Simulation summary

PBEsol ΔSCF on r²SCAN+rVV10 geometries predicts that a surface Hf atom (bonded to 6 O, and to C of the adsorbate; 1.6 Å below the adsorbate-free surface's top heavy atom) beside intact adsorbed hexafluorobutadiene on hydroxylated (-111) face of monoclinic-phase HfO2 bearing 2.3 terminal and 2.3 bridging OH groups per square nanometer (coverage = 0.76/nm2) (remark: its lab check passed, but had no case like this; a bond of the surface opens; less sure for a transition metal in a compound) has an E_B(Hf 4f7/2) − E_B(substrate Hf 4f7/2) of -0.29 eV.